First-principles data

Compound; Space group; System; Theory; Remark; Result
baddeleyite (zirconia); -; interstitial O (Oᵢ), spin magnetic moments of 1 and 0 μB in charge states -1 and -2, respectively; HISS; "one charge is never the lowest (negative U); the host also self-traps holes; such values missed their lab check"; photoluminescence linewidth at 0 K for recombination of a valence-band hole with the defect in charge state -2 0.58 eV
monoclinic HfO2; P21/c; Ti on Hf's site next to interstitial N, net spin 0 μB at charge +3 and 1 μB at charge +2, in a metastable form at charge +2; DD-r²SCAN; "it has rearranged away from the named sites; such values missed their lab check"; photoluminescence linewidth at 0 K for recombination of a conduction-band electron with the defect in charge state +3 0.58 eV